Simulation summary

Calculations on cubic tricobalt tetrasulfide [Fd-3m, cubic] with r2SCAN meta-GGA yield a max. atomic moment of 2.02 μ_B, a net magnetization of 0.00 T and an energetic preference for ferromagnetism over the lowest-lying alternative ordering of -123 meV per magnetic atom.
With HSE06, as a correction to r2SCAN, we obtain for the (110) face of gamma-tantalum oxynitride an electron affinity (EA) from the HSE06 hybrid functional of 3.94 eV and an E_vac − E_VBM (HSE06) of 7.34 eV.
With r2SCAN meta-GGA, we obtain for rutile-type rhodium dioxide (remark: the magnetic order is undecided) a max. atomic moment of 0.33 μ_B, a net magnetization of 0.27 T, an absolute spin polarisation at the Fermi level of 22 % and an energetic preference for ferromagnetism over the lowest-lying alternative ordering of 1 meV per magnetic atom.
Calculations on monoclinic ordered Ga0.75Al0.25N [Pm, monoclinic] with G0W0 from r2SCAN (with r2SCAN's spin-orbit coupling added) yield a computed smallest direct gap from G0W0 with spin-orbit coupling of 4.11 eV and a lowest direct bandgap relative to the fundamental bandgap (one-shot GW with spin-orbit interaction) of 0.00 eV.
Calculations on the (201) face of tetragonal Ti-Cu-In compound Ti2CuIn [P4/mmm, tetragonal] with r2SCAN+rVV10 yield a surface energy of 1.85 J/m^2.
With r2SCAN meta-GGA, we obtain for triclinic Rb8Li8Mg7MoO16 [P1, triclinic] an E_f of -1.99 eV per atom.
Calculations on orthorhombic magnesium zirconium oxide MgZr2O5 [Cmcm, orthorhombic] with r2SCAN+U, scaled to measurement yield a r²SCAN+U emission energy Eem of Mn²⁺ of 1.88 eV.
With DD-r2SCANH with spin-orbit coupling, we obtain for TaAsO4 [Pnna] a lowest direct band-to-band transition energy minus band gap in DD-r2SCANH of 0.14 eV.
Calculations on hexagonal W-Ru compound WRu7 [P-6m2, hexagonal] with r2SCAN meta-GGA yield a shear modulus of 199 GPa and a Young's modulus of 498 GPa.
Calculations on a neutral missing Zn atom in orthorhombic strontium zinc tin selenide SrZnSnSe4 [Ama2, orthorhombic] with r2SCAN meta-GGA yield a ΔM_tot per vacancy of 0.00 μ_B.
Calculations on LiSc4Pt3 [I4/mmm] with r2SCAN meta-GGA yield a shear modulus of 47 GPa and a Young's modulus of 123 GPa.
With r2SCAN meta-GGA, we obtain for the (001) surface of HfZr2Si2 [P4/mbm] an adsorption energy of intact CH4 (r²SCAN) of -0.18 eV.
Calculations on rhombohedral CdC2Se2O6F6 [R-3, rhombohedral] with HSE06+D3 yield an E_f of -1.12 eV per atom.
Calculations on tetragonal iron aluminum germanide Fe6AlGe [P4/mmm, tetragonal] with r2SCAN meta-GGA yield an E_hull (compound itself excluded from the hull) of 32 meV atom⁻¹, an E_coh of 4.53 eV per atom and an electronic DOS g(EF) of 0.55 per eV per atom.
With r2SCAN+rVV10, we obtain for trigonal silver bismuth gallium selenide Ag18Bi5GaSe18 [P3, trigonal] (without spin polarization) an E_f of -0.20 eV per atom.
With r2SCAN meta-GGA, we obtain for orthorhombic lithium palladium silicide Li2Pd5Si [Cmcm, orthorhombic] a crystallographic density Dx of 8.58 g/cm³, an E_hull (compound itself excluded from the hull) of 118 meV atom⁻¹, an E_coh of 4.01 eV per atom and an electronic DOS g(EF) of 0.31 per eV per atom.